Compound  Symmetry  System  Theory  Remark  Result  experimental value
wurtzite ZnO  P63mc, #186  same cell size and shape as MgO  DFT (LDA)  -  calculated band gap 0.86 eV  unstrained ZnO (P63mc): band gap 3.2 eV (300 K)
AgK5Se3  P-62m, #189  -0.75% biaxial strain parallel to (0001)  DFT-PBEsol  without LO-TO splitting  top optical phonon 179 cm⁻¹  -
Sn8Ga8Mn3Gd4  P4/mmm, #123  -  PBE+U  -  volume 21.6 Å³ per atom  -
Ti3SrBa2O9  P4mm, #99  +1.6% biaxial strain parallel to (001)  DFT-HSE06  -  calculated band gap 3.21 eV  -